[DFT (r2SCAN)] Ti4Mg3 (P6/mmm): lowest zone-center optical phonon frequency (negative if imaginary) = 40.33 cm^-1
[hybrid DFT (HSE06)] Zr5TaSi4 (P4/m): volume per atom = 18.0 A^3/atom